Computed values

NiAs-type VP (P63/mmc), started as NiAs type / r2SCAN / electronic DOS in a window of about ±0.2 eV centered on the Fermi energy: 0.620 states/eV per atom / in-plane Drude plasma frequency: 2.981 eV / directionally averaged resistivity–mean free path product: 14.59 10⁻¹⁶ Ω m² / in-plane ρλ product: 16.17 10⁻¹⁶ Ω m² / ρλ product along [001]: 12.21 10⁻¹⁶ Ω m²
AgCuF6 (R-3, No. 148) / r2SCAN+SOC / net magnetic moment μ: 0.0 Bohr magnetons per atom
LaYS2 (R3m, No. 160) / r2SCAN / electrical resistivity at 300 K: 34 μΩ-cm
Cd3HgTl4Cl4 (I-42m) / vdW-DF3-opt1 (remark: doubtful: it includes the strain energy of another functional's geometry) / formation energy per atom: -0.6 eV/atom
YAlF6 (Fm-3m, No. 225) / HSE06 (remark: doubtful: it includes the strain energy of another functional's geometry) / formation energy per atom: -4.1 eV/atom
KInS3 (Cmc21, No. 36) / PET-OMAD-S (machine-learned potential) / formation energy per atom: -0.5 eV/atom
B4P2AsSb (P3m1) / PBEsol / formation energy per atom: 0.0 eV/atom
Mg3In2Se6 (R3, No. 146) / PBEsol+D3 / hole conductivity effective mass (directional harmonic mean): 0.443 m₀